formula & space group & case & theory & substitution energy [eV] \\
\hline
La2Rh4GaSn3 & C222 & bismuth replacing tin (4-fold site), 1/9 substitution & MACE-MPA-0 (machine-learned potential) & 0.6 \\
Ti2Ru5Al3 & P-1 & cadmium replacing aluminum (site 1 of 2), 1/9 substitution & PET-OMat-S (machine-learned potential) & 2.9 \\